Computed values

With r2SCAN+U, we obtain for La3Al2TiO9 (C2/m) a minimum aluminum–oxygen bond distance d_min of 1.87 angstrom, a minimum titanium–oxygen bond distance d_min of 1.98 angstrom and a minimum lanthanum–oxygen bond distance d_min of 2.68 angstrom.

With r2SCAN+rVV10, we obtain for La4BCl4 (C2/m) an electron occupation of the 3p subshell per chlorine atom of 5.3 and an occupied Cl 3p band center relative to the Fermi level of -6.27 eV.

With r2SCAN, we obtain for In3 Sn3 Y2 (Pmmm, orthorhombic) an imaginary part of the interband dielectric function at 0.5 eV of 96, an imaginary part of the interband dielectric function at 0.75 eV of 57, an imaginary part of the interband dielectric function at 1 eV of 45, an imaginary part of the interband dielectric function at 1.25 eV of 32, an imaginary part of the interband dielectric function at 1.5 eV of 28 and an imaginary part of the interband dielectric function at 2 eV of 23.

Calculations on SrCeVO4 (I4mm) with r2SCAN+U yield a ⟨V_Bader⟩(Sr) of 15.9 Å3, a ⟨V_Bader⟩(Ce) of 17.9 Å3, a ⟨V_Bader⟩(V) of 7.5 Å3 and a ⟨V_Bader⟩(O) of 13.1 Å3.

With r2SCAN, we obtain for In2 Sc1 (Pnma, orthorhombic) a volume per atom of 23 Å^3/atom.

Calculations on Zr2NiRh (P21/m) with r2SCAN yield an imaginary part of the interband dielectric function at 0.5 eV of 57, an imaginary part of the interband dielectric function at 0.75 eV of 43, an imaginary part of the interband dielectric function at 1 eV of 36, an imaginary part of the interband dielectric function at 1.25 eV of 30, an imaginary part of the interband dielectric function at 1.5 eV of 29 and an imaginary part of the interband dielectric function at 2 eV of 23.

With r2SCAN, we obtain for Al1 B4 Yb1 (Cmmm, orthorhombic) an EFG V_zz (Al) of 0.51 ×10²¹ V/m², an asymmetry parameter η of the Al EFG tensor of 0.67, an Al quadrupolar coupling magnitude of 1.82 MHz and a highest pure quadrupole resonance frequency of aluminum of 0.508 MHz.

With r2SCAN, we obtain for Al5 Cu1 S8 (F-43m, cubic) an electron occupation of the 3d subshell per copper atom of 9.8, a Cu 3d-band center vs. VBM (occupied states) of -1.29 eV, an electron occupation of the 3p subshell per aluminum atom of 1.7, an electron occupation of the 3p subshell per sulfur atom of 4.7 and a S 3p-band center vs. VBM (occupied states) of -3.57 eV.